First-principles data

Sn(CH3)4 + SiHCl → Sn(SiHClCH3)(CH3)3 (insertion, gas phase) was studied in ωB97X-D3(BJ), where its reacting Sn-C bond length in reactant 1 equals 2.14 Å, its Mayer bond order (MBO) of the reactive Sn–C bond in the first reactant equals 1.02 and its first reactant's Hirshfeld charge on tin equals 0.52 e.
the gas-phase reaction Sn(CH3)3(NH2) + NH3 → Sn(CH3)2(NH2)2 + CH4 was studied in ωB97X-D3(BJ), where its reacting Sn-C bond length in reactant 1 equals 2.13 Å, its Mayer bond order (MBO) of the reactive Sn–C bond in the first reactant equals 1.04, its first reactant's Hirshfeld charge on tin equals 0.56 e, its second reactant's reacting H–N bond length equals 1.01 Å and its Mayer bond order of the reacting H-N bond in the second reactant equals 1.00.
Within ωB97X-D3(BJ), the TS for the homogeneous vapor-phase exchange of ligands that converts SnH3(CH3) and AlH3 into SnH4 and AlH2(CH3) (singlet path) is found to have a distance between the Sn and C atoms of the bond being broken of 2.49 Å, a Mayer bond order for the Sn-C bond being cleaved of 0.46, a distance between the Al and H atoms of the bond being broken of 1.67 Å, a Mayer bond order for the Al-H bond being cleaved of 0.54, a Sn···H separation in the nascent bond of 2.00 Å and a forming-bond Sn-H Mayer BO of 0.35.
the transition state of the gas-phase ligand exchange Sn(CH3)4 + Zn(C2H5)2 → Sn(C2H5)(CH3)3 + Zn(C2H5)(CH3) (singlet path) was studied in ωB97X-D3(BJ), where its distance between the Sn and C atoms of the bond being broken equals 2.58 Å, its Mayer bond order for the Sn-C bond being cleaved equals 0.35, its distance between the Zn and C atoms of the bond being broken equals 2.13 Å, its Mayer bond order for the Zn-C bond being cleaved equals 0.57, its Sn···C separation in the nascent bond equals 2.58 Å and its forming-bond Sn-C Mayer BO equals 0.37.